Calculated properties

Compound	Symmetry	Case	Theory	Remark	Result
monoclinic hafnium(IV) oxide	P21/c, #14	substitutional niobium impurity at the hafnium site adjacent to a substitutional sulfur impurity at the oxygen site	HSE06 hybrid DFT	Nb_Hf–S_O(+7) may not be converged; a level of Nb_Hf–S_O may be missing	metastable charge-state transition level (7+/6+) referenced to the VBM 1.26 eV; metastable charge-state transition level (7+/6+) under the CBM 4.43 eV
cubic antiperovskite Ca3BiN	-	substitutional carbon impurity at the bismuth site	r2SCAN with HSE06 band edges	-	ZPL energy for electron capture by the 0 charge state 0.75 eV; reorganisation energy λ for electron capture by a centre of charge 0 0.41 eV; average phonon energy ⟨ħω⟩ for electron trapping at a defect of charge 0 36 meV; HR factor S, lower limit (e⁻ capture, charge state 0) 11.5; classical NMP barrier (e⁻ capture, initial charge state 0) 0.07 eV
In1 Ni4 Zr1	F-43m, #216	(100) surface plane, top layer a half layer of Zr, then 2 Ni	r2SCAN meta-GGA	-	tensile surface stress τ averaged over in-plane directions 1.8 N/m
Ni1 O6 Pt2	P-31m, #162	(10-10) surface plane, top layer a half layer of NiO2, then PtO2	r2SCAN meta-GGA	-	E_vac − E_F 6.26 eV
perovskite SrTaO2N	I4/mcm	(101) surface, ending in half a plane of SrN over O, from the bulk band edges	HSE06 hybrid DFT	-	ionization potential (IP) 5.54 eV
InGaZnO4	P2/m	Al on Ga's site next to N on O's site, an ordered alloy	PBE0	Al_Ga–N_O(+4) has rearranged away from the named sites; Al_Ga–N_O(+4) may not be converged	charge-state transition level (4+/2+) referenced to the VBM 1.45 eV
ordered Mg0.5Hg0.25Zn0.25S	I-42m, #121	substitutional lithium impurity at the magnesium site, growth conditions giving the lowest defect formation energy	r2SCAN with HSE06 band edges	further charges may be stable	formation energy (E_F = E_g/2) 0.34 eV
tin(IV) oxide (SnO2)	P42/mnm, #136	interstitial ruthenium (Ru_{i}) diffusion, rutile, +2 charge state	HSE06 hybrid DFT	At the highest saddle the closed shell isn't the lowest electronic state; If the spin changes on the way, to 2 unpaired electrons, the barrier in r2SCAN could be as low as 1.88 eV	3D migration barrier 2.55 eV
Au3 Bi4 La3	I-43d, #220	substitutional tin impurity at the bismuth site	r2SCAN+rVV10 with HSE06 band edges	-	number of unpaired electrons in the 0 charge state 1; number of unpaired electrons in the -1 charge state 0.00
Cu5Sc5O13	P1	(211) surface, ending in O over O and 3 O	r2SCAN meta-GGA	-	E_vac − E_F 5.25 eV
In3 Pt1 Sn2 Y3	P-62m, #189	neutral platinum vacancy, Pt-rich chemical potentials	r2SCAN meta-GGA	-	formation energy of the unrelaxed defect 2.19 eV; change in net magnetic moment 0.0 Bohr magnetons
cubic double perovskite Ba2ScTaO6	-	neutral scandium vacancy, Sc-rich chemical potentials	r2SCAN meta-GGA	-	formation energy of the unrelaxed defect 15.96 eV; change in net magnetic moment 1 Bohr magnetons